Crystal  Space group  System  Functional  Result
ZnGa7  Fm-3m  -  DFT (LDA)  density of electronic states g(E) within roughly 0.2 eV on either side of the Fermi level 0.369 states/eV per atom
orthorhombic NiCuIn  No. 74  in the unit cell of NiAuIn  DFT-r2SCAN  density of electronic states g(E) within roughly 0.2 eV on either side of the Fermi level 0.418 states/eV per atom; maximum spin magnetic moment on a single atom 0.000 μB; isotropically averaged Drude plasma energy 3.304 eV; (ρλ)_avg over directions 22.24 10⁻¹⁶ Ω m²
cubic TiTa$_{2}$Mo  No. 225  -  DFT-r2SCAN  density of electronic states g(E) within roughly 0.2 eV on either side of the Fermi level 1.433 states/eV per atom; average band velocity magnitude at E$_{F}$ 4.546 10⁵ m/s; isotropically averaged Drude plasma energy 7.529 eV; (ρλ)_avg over directions 4.533 10⁻¹⁶ Ω m²
hexagonal MnIn  No. 191  [11$\bar{2}$0] axis strained uniaxially by +1%  DFT-HSE06  density of electronic states g(E) within roughly 0.2 eV on either side of the Fermi level 0.443 states/eV per atom; DOS spin polarization near E$_{F}$ -25.91 %; maximum spin magnetic moment on a single atom 4.274 μB; strain energy 0.548 meV/atom; uniaxial stress (tension positive) 0.740 GPa
rhombohedral Nb$_{2}$V$_{3}$Ni  No. 166  -  vdW-DF2  density of electronic states g(E) within roughly 0.2 eV on either side of the Fermi level 1.352 states/eV per atom
tetragonal Nb$_{3}$Te$_{2}$  No. 139  (001) in-plane biaxial strain of +2%, no out-of-plane cell relaxation  r2SCAN+D3(BJ)  density of electronic states g(E) within roughly 0.2 eV on either side of the Fermi level 0.500 states/eV per atom; ⟨σ$_{∥}$⟩ (tension positive) 5.306 GPa
HfZr3Zn2  P4mm  -  r2SCAN+rVV10  density of electronic states g(E) within roughly 0.2 eV on either side of the Fermi level 0.837 states/eV per atom
hexagonal TiCu$_{2}$  No. 191  -  rMS-RPBEl  density of electronic states g(E) within roughly 0.2 eV on either side of the Fermi level 0.690 states/eV per atom; average band velocity magnitude at E$_{F}$ 4.082 10⁵ m/s
orthorhombic PtSi$_{2}$  No. 58  -  DFT (LDA)  density of electronic states g(E) within roughly 0.2 eV on either side of the Fermi level 0.328 states/eV per atom
B1 ScSe  -  -  DFT-HSE06  density of electronic states g(E) within roughly 0.2 eV on either side of the Fermi level 0.481 states/eV per atom; average band velocity magnitude at E$_{F}$ 8.369 10⁵ m/s
cubic SnCoGe  No. 216  -  DFT-HSE06  density of electronic states g(E) within roughly 0.2 eV on either side of the Fermi level 0.402 states/eV per atom; average band velocity magnitude at E$_{F}$ 7.602 10⁵ m/s
3R-NbSe$_{2}$  No. 160  -  DFT (LDA)  density of electronic states g(E) within roughly 0.2 eV on either side of the Fermi level 0.873 states/eV per atom; average band velocity magnitude at E$_{F}$ 2.678 10⁵ m/s